Compound	Space group	Theory	Result
In2Sr	Imma, orthorhombic	r²SCAN	electrical resistivity due to phonon scattering at room temperature in the direction of highest conductivity, calculated with r²SCAN 28.79 uOhm cm; r2SCAN electrical resistivity anisotropy ratio (max/min) 2.24; phonon-limited resistivity at 77 K from the Ziman formula (r2SCAN) 8.73 uOhm cm; temperature coefficient of resistivity (TCR) due to electron-phonon scattering at room temperature, calculated with r2SCAN 0.343 % per K; τ_Drude (300 K, r2SCAN) 13.6 fs; unscreened plasma frequency ω_p from the r²SCAN functional 2.95 eV
Be3Ni4Si3	P3m1, trigonal	r²SCAN	electrical resistivity due to phonon scattering at room temperature in the direction of highest conductivity, calculated with r²SCAN 6.51 uOhm cm; r2SCAN electrical resistivity anisotropy ratio (max/min) 2.17; phonon-limited resistivity at 77 K from the Ziman formula (r2SCAN) 0.57 uOhm cm; phonon-limited temperature coefficient of resistivity α (300 K) 0.435 % per K; τ_Drude (300 K, r2SCAN) 22.8 fs; unscreened plasma frequency ω_p from the r²SCAN functional 5.20 eV
Ta4C3	R3m	r²SCAN	electrical resistivity due to phonon scattering at room temperature in the direction of highest conductivity, calculated with r²SCAN 55.25 uOhm cm
InCdYCa	F-43m, cubic	r²SCAN	electrical resistivity due to phonon scattering at room temperature in the direction of highest conductivity, calculated with r²SCAN 20.25 uOhm cm; r2SCAN electrical resistivity anisotropy ratio (max/min) 1; phonon-limited resistivity at 77 K from the Ziman formula (r2SCAN) 4.09 uOhm cm; temperature coefficient of resistivity (TCR) due to electron-phonon scattering at room temperature, calculated with r2SCAN 0.35 % per K; τ_Drude (300 K, r2SCAN) 15.3 fs; unscreened plasma frequency ω_p from the r²SCAN functional 3.98 eV
BiSc2As	P63/mmc, hexagonal	r²SCAN	electrical resistivity due to phonon scattering at room temperature in the direction of highest conductivity, calculated with r²SCAN 24.00 uOhm cm; r2SCAN electrical resistivity anisotropy ratio (max/min) 1.79; phonon-limited resistivity at 77 K from the Ziman formula (r2SCAN) 3.86 uOhm cm; temperature coefficient of resistivity (TCR) due to electron-phonon scattering at room temperature, calculated with r2SCAN 0.37 % per K; τ_Drude (300 K, r2SCAN) 24.2 fs; unscreened plasma frequency ω_p from the r²SCAN functional 2.68 eV
YbZnSn	P63mc	r²SCAN	electrical resistivity due to phonon scattering at room temperature in the direction of highest conductivity, calculated with r²SCAN 14.46 uOhm cm
Pt5NiZr2	P4/mmm, tetragonal	r²SCAN	electrical resistivity due to phonon scattering at room temperature in the direction of highest conductivity, calculated with r²SCAN 12.64 uOhm cm; r2SCAN electrical resistivity anisotropy ratio (max/min) 1.31; phonon-limited resistivity at 77 K from the Ziman formula (r2SCAN) 2.56 uOhm cm; temperature coefficient of resistivity (TCR) due to electron-phonon scattering at room temperature, calculated with r2SCAN 0.356 % per K; τ_Drude (300 K, r2SCAN) 71.4 fs; unscreened plasma frequency ω_p from the r²SCAN functional 2.13 eV
OsRuSi2	Fm-3m, cubic	r²SCAN	electrical resistivity due to phonon scattering at room temperature in the direction of highest conductivity, calculated with r²SCAN 4.23 uOhm cm; r2SCAN electrical resistivity anisotropy ratio (max/min) 1; electron-phonon resistivity at 77 K in the Ziman approximation 0.63 uOhm cm; temperature coefficient of resistivity (TCR) due to electron-phonon scattering at room temperature, calculated with r2SCAN 0.38 % per K; τ_Drude (300 K, r2SCAN) 29.9 fs; unscreened plasma frequency ω_p from the r²SCAN functional 6.22 eV